{"compound": "In-Zn-O in the amorphous phase (In:Zn at. ratio 5:1)", "system": "In atom (bonded to 6 O; 3.82 Å from the defect) at an O vacancy holding one H (charge +1; as H on metal; the missing O was bonded to 3 In; nearest metals In at 2.1 Å, In at 2.3 Å, In at 2.4 Å, Zn at 3.1 Å and In at 3.8 Å)", "method": "r2SCAN", "remark": "such values missed their lab check, which had only other elements; a learned potential made the glass", "indium-115 quadrupolar coupling C_Q [MHz]": 119, "quadrupolar asymmetry parameter ηQ": 0.56}